DFT results

1. Rb2K2HgP2 (R-3m), Ag substituting for Hg, 1 in 4: r2SCAN+rVV10 total magnetization of the cell 1 μ_B, maximum site-projected spin moment 0.203 μ_B
2. LiLuS2 (#166), P substituting for S (PS), 1 out of 14: r2SCAN+D4 total magnetization of the cell 1 μ_B, maximum site-projected spin moment 0.506 μ_B
3. MgVO2 (#12), Y substituting for Mg (Y_Mg), 1 out of 8: MS-PBEl total magnetization of the cell 0.921 μ_B, maximum site-projected spin moment 2.513 μ_B
4. LiLa2FeO6 (#148), vanadium substituting for Li, 1 out of 4: r²SCAN (remark: not the ground state) total magnetization of the cell 14 μ_B, maximum site-projected spin moment 3.148 μ_B
5. Na2SrThTe4 (P2/m), Sb substituting for Te (next to 3 Na, 1 Sr and 2 Th), 1 in 16: r2SCAN+D3(BJ)-ATM total magnetization of the cell 1 μ_B, maximum site-projected spin moment 0.460 μ_B
6. rhombohedral perovskite lanthanum aluminium oxide, Pb substituting for Al (PbAl), Pb doping level: 7.14%: GGA-PBEsol total magnetization of the cell 1 μ_B, maximum site-projected spin moment 0.208 μ_B
7. Sr3VN3 (#63), neutral missing N atom (Va_N) (site 1 of 2), 28-atom simulation cell: GGA-PBEsol total magnetization of the cell 1 μ_B
8. Ru3Ir2Co (P-3m1), Pt substituting for Ir, 5.56% Pt: GGA-PBEsol (remark: doubtful) total magnetization of the cell 11 μ_B
9. MAX-phase Ti2GaC, Fe substituting for Ga (FeGa), 1 out of 8: r²SCAN (remark: doubtful) total magnetization of the cell 1.475 μ_B
10. CrPt6Cu (Fm-3m), neutral Cu vacancy, 32-atom cell: AM05 (remark: doubtful) total magnetization of the cell 8.854 μ_B
11. Ti4Cu2O (#227), Co substituting for Cu (CoCu), 1 out of 8: HSEsol total magnetization of the cell 10.38 μ_B, maximum site-projected spin moment 1.679 μ_B
12. germanium(IV) oxide (#82), P substituting for O (PO) (site 2 of 2), 1 out of 24: SCAN total magnetization of the cell 1 μ_B, maximum site-projected spin moment 0.388 μ_B
13. NaCl-type stannous selenide, neutral Sn on the Se site (SnSe), 32-atom simulation cell: GGA-PBEsol (remark: doubtful: the moment doesn't fit the electron count, so bands are partly filled on this k-mesh) total magnetization of the cell 0.653 μ_B, maximum site-projected spin moment 0.074 μ_B
14. ScIn3S6 (#11), neutral missing In atom (VIn) (site 2 of 3), 40-atom simulation cell: BEEF-vdW (remark: doubtful) total magnetization of the cell 0.331 μ_B, maximum site-projected spin moment 0.086 μ_B
15. In4Ga2PAs5 (#6), neutral missing As atom (VAs) (site 3 of 5), 24-atom simulation cell: HSE06 (remark: doubtful) total magnetization of the cell 0.000 μ_B, maximum site-projected spin moment 0.000 μ_B
16. Ag3PSe4 (#31), Sb substituting for Se (SbSe) (site 1 of 3), 1 out of 16: r2SCAN+rVV10 total magnetization of the cell 1 μ_B, maximum site-projected spin moment 0.257 μ_B
17. In2GaAlSb4 (P-4m2), Cd substituting for In (site 2 of 3), 1 in 8: GGA-PBEsol (remark: doubtful) total magnetization of the cell 0.407 μ_B, maximum site-projected spin moment 0.041 μ_B
18. Be2SSe (P-4m2), As substituting for S, 25% As: r²SCAN (remark: doubtful) total magnetization of the cell 0.375 μ_B, maximum site-projected spin moment 0.103 μ_B
19. zinc-blende gallium mononitride, vanadium substituting for Ga, 1 out of 16: GGA-PBEsol total magnetization of the cell 1.926 μ_B, maximum site-projected spin moment 1.434 μ_B
20. WMo2VTe8 (P-6m2), neutral H interstitial, 36-atom cell: r²SCAN total magnetization of the cell 2 μ_B, maximum site-projected spin moment 0.701 μ_B
21. BaSi4O9 (#188), Re substituting for Si (ReSi) (4-fold site), 1 out of 8: Hartree-Fock total magnetization of the cell 1 μ_B, maximum site-projected spin moment 1.230 μ_B
22. RbCaH6N3 (#15), neutral missing N atom (VN) (4-fold site), 44-atom simulation cell: LDA (remark: doubtful) total magnetization of the cell 0.002 μ_B, maximum site-projected spin moment 0.000 μ_B
23. CoB2SnO6 (#148), Sb substituting for Sn (SbSn), 1 out of 4: GGA-PBEsol (remark: doubtful: the moment doesn't fit the electron count, so bands are partly filled on this k-mesh) total magnetization of the cell 12.86 μ_B, maximum site-projected spin moment 2.630 μ_B
24. Sr4AuN2I (#166), neutral missing Sr atom (VSr) (site 2 of 2), 32-atom simulation cell: r²SCAN total magnetization of the cell 2 μ_B, maximum site-projected spin moment 0.629 μ_B